First-principles data

compound  system  method  remark  result
O vacancy near the interface of orthorhombic HfO₂(100) on amorphous Al₂O₃  distance into orthorhombic HfO₂ from interface 1: 5.9 Å, site with 3 Hf bonds  HSE06  one site in one model; this method missed its lab check  isotropic part of the 177Hf hyperfine tensor at the atom with the largest spin, charge state -1 -21.9 MHz
V_O–H complex near the m-HfO₂(001)/a-SiO₂ interface  1.5 Å from interface 1 in m-HfO₂  HSE06  one site in one model; this method missed its lab check  isotropic part of the 177Hf hyperfine tensor at the atom with the largest spin, charge state 0 50.3 MHz